Simulation summary

## amorphous InGaZnO4 (a-InGaZnO4), O atom (bonded to 2 In, 1 Ga and 1 Zn; 3.35 Å from the defect) at an O vacancy (charge 0; the missing O was bonded to 3 In and 1 Ga; nearest metals In at 1.5 Å, In at 2.1 Å, Ga at 2.5 Å, In at 2.8 Å and Ga at 3.5 Å)
LAK on r2SCAN geometries results
remark: such values missed their lab check; a learned potential made the glass
¹⁷O quadrupolar coupling constant C_Q: -2.03 MHz